crystal  case  theory  remark  initial-state adsorption energy E_ads (negative values indicate binding) [eV]  energy of the product relative to the separated reactants [eV]
Si(100)-(2×1), with one F on each dimer atom  etch step (*Ge)2SiF2 + F2(g) → (*Ge)SiF3 + *GeF (F2 breaking the Si-Ge back bond; once the site has reacted with 1 F2; Ge in place of two of the site's Si neighbours), 1.18 nm² cell  HSE06-D3(BJ)//r²SCAN+rVV10  not checked against measurements  -0.03  -6.91